Calculated properties

## PdZrMoSe₆ [Cm], neutral selenium monovacancy (site 1 of 6), simulation box of 27 atoms
hybrid DFT (HSE06) results
density of states N(E) averaged over approximately EF ± 0.4 eV: 0.165 states/eV per atom

## Cu₂CdSiSe₃Te(010) [Cm], 8.2 Å thin film
SOGGA results
ionization energy: 5.32 eV

## HgCoC₄N₄Se₄ [P1], sulfur atom occupying a nitrogen lattice site, 1 of 8 replaced
DD-r2SCANH results
computed largest spacing between adjacent energy levels near the Fermi level: 2.120 eV
computed energy of the lowest unoccupied state relative to the highest occupied state: 2.120 eV
M_tot per cell: 5 μ_B
highest spin magnetic moment among all atomic sites: 2.581 μ_B

## InSb-I, titanium atom occupying an indium lattice site, 1 of 16 replaced
WC results
remark: doubtful: the moment doesn't fit the electron count, so bands are partly filled on this k-mesh
M_tot per cell: 0.750 μ_B
highest spin magnetic moment among all atomic sites: 0.870 μ_B

## Fe₃Pt₂Pd(001) [P2/m], 19.6 Å thin film
DFT-PBEsol results
net magnetic moment μ: 1.64 μ_B/atom

## TiPt8 [I4/mmm], (100) surface, 16.6 Å film
hybrid DFT (HSE06) results
density of states N(E) averaged over approximately EF ± 0.2 eV: 0.747 states/eV per atom

## Bi₄Si₃O₁₂ [I4̄3d], palladium atom occupying a silicon lattice site, 1 of 6 replaced
DD-PBE0 results
computed energy of the lowest unoccupied state relative to the highest occupied state: 2.268 eV
M_tot per cell: 2 μ_B
highest spin magnetic moment among all atomic sites: 0.741 μ_B

## BaGa₂Ge₂(101̄1) [P3̄m1], 6.7 Å thin film
DFT-PBEsol results
computed electronic band gap: 0.00 eV

## Co2Ni2Cu [P-3m1]
DFT-PBEsol results
vt (polycrystal): 3.275 km/s
elastic-constant Debye temperature TD: 496.7 K

## CoNi₅(112̄0) [P6̄m2], 7.3 Å thin film
hybrid DFT (HSE06) results
remark: doubtful: the run may have ended in a false, metastable or unconverged electronic or spin state
vacuum work function: 4.15 eV

## Hf₄FeGa [P4/mcc], tin atom occupying a gallium lattice site, 1 of 4 replaced
MACE-MPA-0 (machine-learned potential) results
ΔE_sub: 0.18 eV

## KTaO3 [Pm-3m], Sr substituting for K, 1 in 8
DFT (r2SCAN) results
lattice constant a: 3.994 Å
average nearest-neighbor distance at the 12-coordinate dopant site: 2.776 Å
lattice volume change on a per-atom basis: 0.307 %

## TaNb8 [I4/mmm]
DFT-PBEsol results
computed electronic band gap: 0.00 eV

## RhCoCuAl₃(010) [Amm2], 6.2 Å thin film
DFT (r2SCAN) results
computed electronic band gap: 0.00 eV

## La₂Rh₂Pd₄B [P4/mmm], indium atom occupying a palladium lattice site (13-fold site), 1 of 16 replaced
DFT-PBEsol results
ΔE_sub: 0.82 eV

## ordered HgSe₀.₅Te₀.₅(110) [Pmn2₁], 12.0 Å thin film
DFT (r2SCAN) results
remark: doubtful: the cells may differ in a second way, such as a distortion that only some of them made, so their differences needn't come from the stated change
computed Eg^dir: 1.357 eV

## BaIr₂B₂(101) [I4/mmm], 3.7 Å thin film
hybrid DFT (HSE06) results
remark: doubtful: it includes the strain energy of another functional's geometry
surface energy σ: 1.51 J m⁻²

## In4PAs2Sb [P-42m], neutral As-on-P antisite, 32-atom cell
PBE0-1/3 results
computed largest spacing between adjacent energy levels near the Fermi level: 1.310 eV
computed energy of the lowest unoccupied state relative to the highest occupied state: 1.310 eV

## Zr4Ti2NbN7 [R-3m], Sc substituting for Zr (site 2 of 2), 8.33% Sc
GAM results
density of states N(E) averaged over approximately EF ± 0.4 eV: 0.386 states/eV per atom

## NiCo₂Ge₂ [Pmma], indium atom occupying a germanium lattice site (9-fold site), 1 of 12 replaced
DFT (r2SCAN) results
ΔE_sub: 0.83 eV

## Y₃Pt₂PdIn₂Sn(010) [Amm2], 19.9 Å thin film
optB88-vdW results
vacuum work function: 3.26 eV

## MgZn₅Se₄Te₂ [P31m]
DFT-PBEsol results
remark: without LO-TO splitting
ω_max(Γ): 263 cm-1

## TaW₂Mo [Imm2], neutral tantalum monovacancy, simulation box of 36 atoms
DFT (r2SCAN) results
average nearest-neighbor outward relaxation at the defect site: -0.049 Å
max. displacement of host atoms: 0.054 Å

## RbKS [Pnma], sodium atom occupying a rubidium lattice site, 1 of 8 replaced
hybrid DFT (HSE06) results
computed largest spacing between adjacent energy levels near the Fermi level: 3.205 eV
computed energy of the lowest unoccupied state relative to the highest occupied state: 3.205 eV

## SiP, neutral P-on-Si antisite in a sheet, 64-atom cell, P-rich
hybrid DFT (HSE06) results
remark: doubtful: it includes the strain energy of another functional's geometry
formation energy: 1.31 eV

## CsBi₂Br₇ [P1̄], tin atom occupying a bismuth lattice site (site 2 of 2), 1 of 8 replaced
DFT (LDA) results
remark: doubtful: it includes the strain energy of another functional's geometry
ΔE_sub: 0.47 eV

## WSi(001) [P4/nmm], 11.2 Å thin film
DFT (LDA) results
remark: doubtful: it includes the strain energy of another functional's geometry
surface energy σ: 4.51 J m⁻²

## Ta₂CN [P6̄m2], sulfur atom occupying a carbon lattice site, 1 of 8 replaced
vdW-DF-cx results
remark: doubtful: it includes the strain energy of another functional's geometry
ΔE_sub: -1.19 eV

## HfRh₂Ga [P4/mmm], neutral hafnium monovacancy, vs. pure elements, 32 atoms/cell
hybrid DFT (HSE06) results
remark: doubtful: it includes the strain energy of another functional's geometry
formation energy: 1.84 eV

## CaWO4 [I41/a], (101) surface, 9.5 Å film
DFT-PBEsol results
surface energy σ: 0.62 J m⁻²

## Mg₂Ru₂Sn(100) [P4/mbm], 9.9 Å thin film
rev-vdW-DF2 results
computed electronic band gap: 0.00 eV

## Ti₄Pd₅Zn [P4/mmm], neutral titanium monovacancy (site 2 of 2), simulation box of 40 atoms
DFT-PBEsol results
density of states N(E) averaged over approximately EF ± 0.4 eV: 0.970 states/eV per atom